Relaxed structures from a DFT study of the aqueous equilibrium [Ga(H2O)6]³⁺ + C9H6NO⁻ ⇌ [Ga(C9H6NO)(H2O)4]²⁺ + 2 H2O; ligand, in any protonation state: 8-hydroxyquinolinate

They can include metastable forms and fragments. Learned potentials proposed many of the starting structures.

A dissolved species (9 C, 1 Ga, 14 H, 1 N and 5 O atoms, charge +2, singlet), relaxed in B3LYP-D4 in a continuum of water:
30
pbc="F F F"
Ga -1.049 0.133 1.231
O -1.739 0.282 -0.552
C -0.78 0.179 -1.472
C -0.997 0.248 -2.842
C 0.087 0.129 -3.747
C 1.388 -0.056 -3.317
C 1.654 -0.133 -1.925
C 2.939 -0.32 -1.352
C 3.087 -0.381 0.022
C 1.953 -0.259 0.849
N 0.743 -0.084 0.332
C 0.565 -0.017 -1.019
H -2.013 0.395 -3.215
H -0.123 0.188 -4.818
H 2.214 -0.145 -4.025
H 3.807 -0.412 -2.009
H 4.066 -0.523 0.481
H 2.028 -0.304 1.936
O -1.309 -1.911 1.349
O -2.91 0.424 1.966
O -0.344 -0.053 3.119
O -0.763 2.152 1.456
H -1.222 -2.374 0.496
H -2.158 -2.202 1.726
H -3.637 0.148 1.379
H -3.1 0.049 2.844
H -0.529 0.674 3.739
H -0.53 -0.884 3.59
H -1.433 2.624 1.981
H 0.104 2.436 1.797

A dissolved species (9 C, 1 Ga, 16 H, 1 N and 6 O atoms, charge +2, singlet), relaxed in B3LYP-D4 in a continuum of water:
33
pbc="F F F"
Ga 0.245 -0.389 -2.017
O -1.118 -0.533 -0.69
C -1.249 0.087 0.478
C -2.33 0.925 0.744
C -2.512 1.529 2.008
C -1.622 1.312 3.04
C -0.499 0.473 2.823
C 0.459 0.195 3.832
C 1.541 -0.627 3.576
C 1.682 -1.174 2.293
N 0.786 -0.922 1.345
C -0.312 -0.128 1.541
H -3.051 1.1 -0.057
H -3.379 2.175 2.162
H -1.76 1.769 4.022
H 0.327 0.646 4.819
H 2.285 -0.85 4.34
H 2.52 -1.813 2.009
O -0.664 -1.803 -3.197
O 1.158 1.251 -1.159
O 1.463 -0.062 -3.667
O 1.389 -1.633 -1.197
O -0.931 1.01 -2.959
H 0.987 -1.304 0.376
H -1.621 -1.693 -3.334
H -0.537 -2.71 -2.868
H 1.126 2.088 -1.655
H 2.083 1.119 -0.892
H 1.654 -0.862 -4.187
H 2.326 0.336 -3.458
H 2.321 -1.516 -1.431
H -1.869 0.963 -2.707
H -0.9 1.04 -3.931

A dissolved species (9 C, 1 Ga, 14 H, 1 N and 5 O atoms, charge +2, singlet), relaxed in B3LYP-D4 in a continuum of water:
30
pbc="F F F"
Ga -1.274 0.606 0.801
O -1.232 -1.284 0.483
C -0.123 -1.661 -0.154
C 0.17 -2.971 -0.511
C 1.374 -3.277 -1.192
C 2.298 -2.304 -1.527
C 2.038 -0.952 -1.18
C 2.899 0.139 -1.465
C 2.551 1.421 -1.081
C 1.334 1.636 -0.404
N 0.515 0.629 -0.129
C 0.831 -0.647 -0.495
H -0.54 -3.762 -0.261
H 1.569 -4.319 -1.457
H 3.221 -2.554 -2.053
H 3.839 -0.047 -1.991
H 3.199 2.273 -1.291
H 1.023 2.632 -0.084
O -3.059 0.399 1.732
O -2.245 1.075 -0.96
O -0.403 0.447 2.653
O -1.341 2.598 1.143
H -3.582 -0.373 1.452
H -3.656 1.168 1.707
H -2.031 0.486 -1.706
H -3.217 1.096 -0.907
H -1.012 0.421 3.412
H 0.285 1.099 2.876
H -1.884 3.135 0.539
H -1.547 2.89 2.049

A dissolved species (9 C, 1 Ga, 16 H, 1 N and 6 O atoms, charge +2, singlet), relaxed in B3LYP-D4 in a continuum of water:
33
pbc="F F F"
Ga 0.258 -0.459 -2.015
O -1.1 -0.617 -0.684
C -1.235 0.013 0.478
C -2.326 0.839 0.74
C -2.513 1.452 1.999
C -1.617 1.256 3.031
C -0.484 0.431 2.818
C 0.481 0.175 3.827
C 1.573 -0.635 3.575
C 1.719 -1.19 2.296
N 0.817 -0.959 1.348
C -0.292 -0.179 1.541
H -3.052 0.997 -0.06
H -3.389 2.088 2.15
H -1.759 1.72 4.009
H 0.345 0.632 4.81
H 2.322 -0.842 4.339
H 2.565 -1.819 2.015
O -0.626 -1.895 -3.18
O 1.152 1.204 -1.171
O 1.516 -0.167 -3.637
O 1.422 -1.675 -1.186
O -0.998 0.857 -2.994
H 1.022 -1.344 0.381
H -1.571 -1.768 -3.372
H -0.537 -2.794 -2.819
H 1.093 2.04 -1.663
H 2.087 1.087 -0.931
H 1.808 0.747 -3.796
H 1.185 -0.5 -4.49
H 2.351 -1.547 -1.428
H -0.591 1.558 -3.531
H -1.63 1.294 -2.397

A dissolved species (9 C, 1 Ga, 14 H, 1 N and 5 O atoms, charge +2, singlet), relaxed in B3LYP-D4 in a continuum of water:
30
pbc="F F F"
Ga 1.481 -0.707 -2.047
O 0.117 -0.115 -0.937
C -0.136 -0.466 0.324
C 0.344 -1.6 0.969
C -0.004 -1.882 2.311
C -0.833 -1.048 3.036
C -1.348 0.121 2.421
C -2.203 1.045 3.074
C -2.669 2.171 2.417
C -2.286 2.393 1.088
N -1.484 1.525 0.475
C -0.991 0.398 1.07
H 0.996 -2.287 0.425
H 0.397 -2.786 2.774
H -1.101 -1.267 4.071
H -2.49 0.852 4.111
H -3.326 2.888 2.908
H -2.613 3.255 0.505
O 0.043 -1.227 -3.433
O 2.42 -2.256 -2.191
O 2.899 0.011 -0.738
O 1.999 0.756 -3.278
H -1.206 1.692 -0.497
H -0.726 -0.634 -3.501
H 0.341 -1.402 -4.342
H 1.981 -2.894 -2.773
H 3.83 -0.078 -1.009
H 2.787 0.926 -0.427
H 1.329 1.084 -3.906
H 2.449 1.533 -2.9

A dissolved species with 12 outer waters (9 C, 1 Ga, 38 H, 1 N and 17 O atoms, charge +2, singlet), relaxed in B3LYP-D4 in a continuum of water:
66
pbc="F F F"
Ga 0.154 0.137 -0.864
O 0.213 -1.706 -1.619
C 1.45 -2.091 -1.94
C 1.786 -3.364 -2.375
C 3.125 -3.672 -2.721
C 4.137 -2.732 -2.646
C 3.832 -1.417 -2.206
C 4.775 -0.361 -2.095
C 4.37 0.888 -1.663
C 3.018 1.099 -1.323
N 2.124 0.126 -1.413
C 2.489 -1.111 -1.852
H 1.007 -4.125 -2.453
H 3.355 -4.686 -3.06
H 5.164 -2.98 -2.92
H 5.819 -0.55 -2.357
H 5.076 1.714 -1.575
H 2.664 2.067 -0.964
O -1.773 -0.183 -0.513
O -0.417 0.986 -2.639
O 0.645 -0.604 0.942
O 0.216 1.96 -0.083
H -2.022 -1.084 -0.211
H -2.379 0.52 -0.129
H -0.694 0.267 -3.269
H -1.22 1.561 -2.522
H -0.005 -0.466 1.691
H 1.542 -0.329 1.294
H 0.056 2.762 -0.665
H -0.306 2.104 0.757
O -1.749 -2.9 -0.1
H -0.963 -2.695 -0.662
H -2.34 -3.42 -0.666
O -1.042 -0.236 2.95
H -0.622 -0.428 3.817
H -1.797 -0.869 2.817
O -1.064 -1.255 -4.002
H -0.74 -1.666 -3.167
H -2.019 -1.421 -4.015
O -3.036 -1.93 2.301
H -2.642 -2.321 1.496
H -3.764 -1.352 1.986
O -0.307 4.071 -1.584
H -1.208 3.769 -1.841
H -0.441 4.871 -1.053
O -2.546 2.609 -2.143
H -2.977 2.333 -1.302
H -3.259 2.75 -2.784
O 1.711 1.631 3.925
H 0.993 2.078 3.449
H 1.262 0.936 4.456
O -1.288 2.272 2.095
H -1.227 1.389 2.551
H -1.144 2.954 2.768
O 0.429 -0.463 5.281
H 0.967 -1.262 5.403
H 0.017 -0.3 6.145
O 2.954 0.116 2.024
H 2.592 0.725 2.718
H 3.521 0.667 1.464
O -3.33 1.721 0.376
H -2.744 2.065 1.09
H -4.038 1.198 0.818
O -5.063 -0.096 1.541
H -5.576 0.173 2.321
H -5.722 -0.443 0.919
